PET-OMAD-S (machine-learned potential) run on Ga₃In₂N₆Y in P3m1, no. 156 finished: elastic tensor component C11 = 218.9 GPa, elastic tensor component C12 = 107.1 GPa, elastic tensor component C13 = 92.06 GPa, elastic tensor component C33 = 265.7 GPa, elastic tensor component C44 = -7.55 GPa
revTPSS run on Cd₂InO₂P in I4/mmm, no. 139 finished: D(E) averaged from about 0.2 eV below to about 0.2 eV above E_F = 0.099 states/eV per atom
LDA run on gallium nitride, -1% (0001) biaxial strain finished: calculated smallest valence-to-conduction band gap at the same k-point = 1.990 eV; vs lab value: unstrained GaN (wurtzite, P63mc): band gap 3.5 eV (300 K)
PBEsol run on Cs5Sr2Bi3 in I4/mmm (remark: without LO-TO splitting) finished: maximum zone-center phonon frequency (no LO-TO splitting) = 108 cm^-1
SevenNet-l3i5 (machine-learned potential) run on HfO₆Sr₂Ti in I4/m, no. 87 finished: formation energy from the elements = -3.26 eV per atom
PBE run on BaCrSb2 in I4/mmm, at 4 GPa finished: magnetic moment per atom = 0.00 μ_B/atom
PBE+U run on RbNiBiF6 in Imma finished: formation energy from the elements = -2.69 eV per atom
rVV10 run on HgGe2Br6 in P-3m1 (remark: without LO-TO splitting) finished: maximum zone-center phonon frequency (no LO-TO splitting) = 201 cm^-1
PBEsol run on AuInSe2 in P3m1 finished: average volume per atom = 27.4 Å3/atom
PBE run on Ge₂O₆TiZr in R3m, no. 160, +2.4% axial strain in the [0001] direction finished: average volume per atom = 13.9 Å3/atom
PET-MAD-S 1.6 (machine-learned potential) run on HfN₃VZr in P3̄m1, no. 164, 0% unlike-species pairs, P3̄m1 ordering finished: formation energy from the elements = -1.68 eV per atom
PBE run on GeO₃Zn₂ in C2, no. 5 finished: average volume per atom = 12.8 Å3/atom